Simulation summary

Within r2SCAN meta-GGA, tetragonal intermetallic PdGaAl (space group I4mm, no. 107) is found to have a formation energy of -0.51 eV/atom. A (11-20)-oriented surface of rhombohedral cesium lanthanum telluride (CsLaTe2) (space group R-3m, no. 166) (4.7 Å film) was studied in HSE06 hybrid DFT, where its computed band gap equals 3.06 eV. monoclinic PbCd3Se2Te2 (space group Cm, no. 8) was studied in r2SCAN+rVV10, where its computed widest gap near the Fermi level equals 1.189 eV and its computed gap between filled and empty levels equals 1.189 eV. Ca4MgTe5 (space group R-3m) was studied in DFT (PBEsol), where its electron effective mass equals 0.35 m_e. Within r2SCAN meta-GGA, a copper-for-tin substitution in rhombohedral lead tin sulfide (PbSnS2) (space group R-3m, no. 166) (12.5% Cu) is found to have a lattice constant a of 4.172 Å, a lattice constant c of 40.57 Å, a mean distance from the doped site to its 6 nearest neighbours of 2.671 Å and a change in volume per atom of -0.425 %. Within DFT (PBEsol), monoclinic B5P2AsSb2 (space group C2, no. 5) is found to have a volume of 14.2 Å³/atom. rhombohedral Ba2La2CoTe2O12 (space group R-3, no. 148) was studied in r2SCAN+rVV10, where its electron effective mass equals 3.46 m_e. Within r2SCAN+D4, a (010)-oriented surface of monoclinic beryllium mercury telluride (BeHg4Te5) (space group Cm, no. 8) (8.9 Å film) is found to have a computed band gap of 1.13 eV. Within DFT (PBEsol), orthorhombic hafnium titanium chromium silicide (HfTiCrSi2) (space group Cmmm, no. 65) is found to have a volume of 14.8 Å³/atom. Within r2SCAN meta-GGA, MnFe7 (space group Cmmm) is found to have a density of states within about 0.2 eV of the Fermi level of 0.769 states/eV per atom, a spin polarisation near the Fermi level of -64.72 % and a largest spin moment on one atom of 3.574 μB. Within HISS, a lead-for-gallium substitution in orthorhombic intermetallic La5Ru2Ga (space group Fmmm, no. 69) (1 in 4) (remark: doubtful: the cells may differ in a second way, such as a distortion that only some of them made, so their differences needn't come from the stated change) is found to have a density of states within about 0.4 eV of the Fermi level of 0.636 states/eV per atom. Within HSE06 hybrid DFT, a (001)-oriented surface of monoclinic iron palladium antimonide (FePdSb4) (space group P2_1/c, no. 14) (12.8 Å film) (remark: doubtful: it includes the strain energy of another functional's geometry) is found to have a surface energy of 0.48 J/m2. Within r2SCAN meta-GGA, Ir substituting for Rh (9-fold site) in ZrRhSn (space group P-62c) (1 in 12) is found to have a density of states within about 0.4 eV of the Fermi level of 0.357 states/eV per atom. A neutral P vacancy in SrCuP (space group P-6m2) (24-atom cell) was studied in DFT (PBEsol), where its density of states within about 0.4 eV of the Fermi level equals 0.345 states/eV per atom. Within HSE06+D3(BJ), a neutral Te-on-Br antisite in Sr2TeBr2 (space group R-3m) (35-atom cell) is found to have a computed widest gap near the Fermi level of 2.205 eV, a computed gap between filled and empty levels of 1.066 eV, a net spin moment of the cell of 1 μB and a largest spin moment on one atom of 0.541 μB. tetragonal intermetallic TiV5Pt2 (space group P-4m2, no. 115) was studied in DFT (PBEsol), where its volume equals 13.7 Å³/atom.